Calculated properties

With HSEsol, we obtain for the MoSn5 (100) surface (space group I4/mcm) (3.6 Å thick layer) a work function of 4.52 eV. With r2SCAN, we obtain for Sb substituting for Co in V3Co (space group Pm-3n) (1 in 8) a density of states within about 0.4 eV of the Fermi level of 1.030 states/eV per atom. With PBEsol, we obtain for a neutral S vacancy (site 8 of 8) in VMo2NbS8 (space group Cm) (24-atom cell, from the pure elements) (remark: doubtful: it includes the strain energy of another functional's geometry) a defect formation energy of 2.47 eV. With BEEF-vdW, we obtain for a Zr_{Ba}× center in Ba2LaZrO6 (space group C2/m) (calculated in a cell of 30 atoms) a density of states within about 0.4 eV of the Fermi level of 0.686 states/eV per atom.